{"compound": "amorphous Si40C44H60 (SiC:H, [H] = 42 at.%)", "system": "reaction Si-H + H2 → Si-H + H2 of one molecule with one Si-H bond, attack at a single representative 1.48 Å bond, on a four-coordinate Si with H at 1.48 Å and C at 1.85, 1.87 and 1.89 Å, departing H bound to 1 Si", "method": "r2SCAN+rVV10", "remark": "not checked against measurements; the glass is a bond-switching model", "pre-reactive complex energy relative to the separated reactants (free molecule and empty glass) [eV]": -0.11}
{"compound": "amorphous HfSiO4 network", "system": "reaction Si-O + H2 → Si-H + H-O of one molecule with one Si-O bond, one typical bond, r(Si–O) = 1.65 Å, CN(attacked Si) = 4 O, CN(leaving O) = 1 Si + 2 Hf, θ at O = 95°, 127° relative to the bond", "method": "PBE0-D3(BJ) on r2SCAN+rVV10 geometries", "remark": "not checked against measurements; a learned potential made the glass; the search is unsure in glasses with a metal", "pre-reactive complex energy relative to the separated reactants (free molecule and empty glass) [eV]": -0.10}